First-principles data

1. CmCl3 in P63/m, (10-10) surface, 12.7 Å film: HSE12 ionization energy 8.81 eV
2. ordered Si0.5Ge0.375Sn0.125 in Amm2, neutral Vac_Si defect (next to 4 Si), 32-atom cell, from the pure elements: HSE06 (remark: doubtful: it includes the strain energy of another functional's geometry) formation energy 1.93 eV
3. Hg3ZnS2Se2 in Cmm2, Bi substituting for Zn, 1 in 4: r2SCAN+D3(BJ)-ATM+SOC (remark: doubtful: it includes the strain energy of another functional's geometry) substitution energy 2.44 eV
4. BiSb3Se4Te2 in Cm: PBEsol+D3(BJ) computed smallest direct gap 0.408 eV